compound, system, method, remark, result
"thermal ALD of Ti5Si3 on Si/Ti-terminated Ti5Si3(0001) from TiI4, then Si2H6", "doses: 10 Pa for 2 s then 100 Pa for 10 s, with 5 s purges", a mean-field microkinetic model on optB88-vdW//rev-vdW-DF2 (worse than guessing on published processes), "this model missed its lab check; some by-products' volatility is assumed; no growth of Ti5Si3; that may be false, as this functional puts deposition too far uphill", net Si growth per cycle (100 °C) 0.00 atoms/nm²; net Ti growth per cycle (100 °C) 0.00 atoms/nm²
"thermal ALD of TiSi on Si-terminated TiSi(210) (axes b < c < a) from TiCpCl3, then Si2Cl6, then H2", "doses: 10 Pa for 2 s then 100 Pa for 10 s then 100 Pa for 10 s, with 5 s purges", a mean-field microkinetic model on RPBE//rev-vdW-DF2 (worse than guessing on published processes), "this model missed its lab check; the model has no sink for the precursor's carbon, so any that stays limits growth; some by-products' volatility is assumed; no growth of TiSi; that may be false, as this functional puts deposition too far uphill", net Si growth per cycle (100 °C) 0.00 atoms/nm²; net Ti growth per cycle (100 °C) 0.00 atoms/nm²
"Si-terminated C49-TiSi₂(021) (axes a < c < b) under thermal ALD of TiSi₂ with Ti(CH₃)Cl₃, SiCl₄ and H₂ pulses in that sequence", "doses: 10 Pa for 2 s then 100 Pa for 10 s then 100 Pa for 10 s, with 5 s purges", a mean-field microkinetic model on r²SCAN+rVV10//rev-vdW-DF2 (worse than guessing on published processes), "this model missed its lab check; the model has no sink for the precursor's carbon, so any that stays limits growth; no growth of TiSi2, with solid SiC favoured; that may be false, as this functional puts deposition too far uphill", net Si growth per cycle (300 °C) 0.00 atoms/nm²; net Ti growth per cycle (300 °C) 0.00 atoms/nm²; net Si growth per cycle (400 °C) 0.00 atoms/nm²; net Ti growth per cycle (400 °C) 0.00 atoms/nm²
thermal ALD of WSi₂ on Si-terminated tetragonal WSi₂(112) using WCl₆ and then SiH₃Cl, "doses: 10 Pa for 2 s then 100 Pa for 10 s, with 5 s purges", a mean-field microkinetic model on optB88-vdW//rev-vdW-DF2 (worse than guessing on published processes), "this model missed its lab check; some by-products' volatility is assumed; saturation is unsure, as dense layers rebuild the surface; no growth of WSi2; that may be false, as this functional puts deposition too far uphill; the amount may depend on the film's assumed reach", net Si growth per cycle (300 °C) 0.16 atoms/nm²; net W growth per cycle (300 °C) 0.079 atoms/nm²